V<sub>2</sub>Si (vanadium silicide) [Pnma] by DFT (r2SCAN) => shortest V–Si bond length 2.40 angstrom
Ra<sub>2</sub>LaPaO<sub>6</sub> (radium lanthanum protactinium oxide) [Fm-3m] by DFT (r2SCAN) => shortest Pa–O bond length 2.17 angstrom, shortest La–O bond length 2.38 angstrom, shortest Ra–O bond length 3.22 angstrom